{"formula": "HgPt2I6", "sg": "P-1, No. 2", "case": "NM calculation", "xc": "r2SCAN+rVV10", "ΔHf [eV/atom]": -0.16}
{"formula": "TcSBr", "sg": "I-4m2, No. 119", "xc": "r2SCAN+rVV10", "ΔHf [eV/atom]": -0.55}